Calculated properties

Calculations on Se_Ge⁰ in germanium diselenide in I4̄2d, no. 122 (30-atom supercell, Ge-rich conditions) with GGA-PBEsol yield an E_form of 2.4 eV. With r2SCAN+D3(BJ)-ATM, we obtain for a neutral In-on-P antisite (site 3 of 4) in In6GaP4As3 in P1 (28-atom cell, from the pure elements) (remark: doubtful: it includes the strain energy of another functional's geometry) an E_form of 2.4 eV. Calculations on v_P⁰ (next to 1 Al and 3 In) in InGaAl₂P₄ in R3m, no. 160 (pure-element reservoirs, 32-atom supercell) with r²SCAN yield an E_form of 2.7 eV. With r²SCAN, we obtain for v_Al⁰ (10-fold site) in SrAl in Cmcm, no. 63 (32-atom supercell, Al-rich conditions) an E_form of 1.2 eV.